Computed values

r2SCAN+rVV10 gives C13H9ClCu2N4 [P-1] an electron effective mass m* of 1.80 m0.
r²SCAN predicts that SnCuMg [P6̄2m, hexagonal] has a reflectivity at 450 nm of 69 %, a reflectivity at 550 nm of 70 %, a reflectivity at 633 nm of 67 % and a reflectivity at 650 nm of 67 %.
r²SCAN gives AgPd₅Ca₆ [Cmmm, orthorhombic] an E_f of -0.60 eV/atom.
r2SCAN+rVV10 gives EuCsSiS₄ [P2₁2₁2₁, orthorhombic] a Pugh's ductility index (B/G) of 1.81, a P-wave velocity VP of 3.30 km s⁻¹, a shear wave velocity of 1.86 km s⁻¹, an average elastic wave velocity vm of 2.07 km s⁻¹, a ΘD of 204 K and a minimum phonon thermal conductivity of 0.43 W m-1 K-1.
HSE predicts that Cu₃SnP₄O₁₆ [Pm, monoclinic] has a max abs(m) in Cu atomic spheres of 0.76 μB.
r2SCAN+rVV10 shifted to the HSE06 gap predicts that osmium oxide tetrafluoride [P2₁2₁2₁, orthorhombic] has a computed absorption onset relative to the band gap of 0.10 eV, a direct absorption onset at α = 10 μm⁻¹ of 3.00 eV, an α_dir(589 nm) of 0.00 per μm and an ideal PCE at 0.5 μm absorber thickness (direct transitions only) of 9.8 %.
r²SCAN gives clinopyroxene InNaGe₂O₆ a NN Ge–O separation of 1.71 Å, a NN In–O separation of 2.06 Å and a NN Na–O separation of 2.28 Å.
r²SCAN predicts that Sr2Rh3PdSb4 [P-4m2] has a number of electrons in occupied 5p states per Sb atom of 3.6 and a band center ε_5p − EF of occupied Sb states of -3.55 eV.
HSE predicts that magnesium aluminate [R3m, rhombohedral] has a computed bandgap energy of 6.49 eV.
r²SCAN gives CuPd₄Mn₃ [Fmmm, orthorhombic] a Cu quadrupolar coupling magnitude of 9.16 MHz and a highest-frequency Cu NQR line of 4.60 MHz.
r2SCAN+rVV10 shifted to the HSE06 gap gives K₅AsS₄Cl₂ [Amm2, orthorhombic] a direct absorption onset at α = 1 μm⁻¹ of 3.85 eV, a computed absorption onset relative to the band gap of 0.54 eV, a direct absorption onset at α = 10 μm⁻¹ of 4.37 eV, an α_dir(589 nm) of 0.00 per μm and an ideal PCE at 0.5 μm absorber thickness (direct transitions only) of 0.6 %.
r²SCAN gives Cu₆Pd₅Fe [Immm, orthorhombic] a Fe-3d N(EF) per eV per Fe atom of 1.46, a Pd-4d N(EF) per eV per Pd atom of 0.31 and a Cu-3d N(EF) per eV per Cu atom of 0.19.